First-principles data

At the HSE06 ΔSCF on r²SCAN geometries level, F on O's site next to interstitial H in α-SnO [P4/nmm] (charge 0, atom: F with 2 Sn at 2.15 Å and 2 O at 2.78 Å, part of the defect) (remark: such values missed their lab check, which had only other elements) shows a F 1s XPS chemical shift vs. F on the O site (q = +1) of -0.90 eV.